crystal & case & method & remark & breaking Mo-C bond distance at the TS [Å] & length of the forming C-O bond in the transition state [Å] & abs(ν$_{imag}$) at the TS, rigid slab [1/cm] & net Bader charge of the adsorbate at the transition state [e] & zero-point energy correction to the forward activation energy [eV] \\
\hline
reaction Mo(PhEt)* + O* → Mo* + cyclo[C(CH2CH3)(O)CHCHCHCHCH]* on Mo(110) & PhEt: ethylbenzene & rev-vdW-DF2 & the saddle is only one stage's, and another may be higher; the barrier may be far too high, as the path may not begin at the reactant's lowest pose; DFT didn't follow the whole path & 3.29 & 1.48 & 45 & -1.73 & 0.03 \\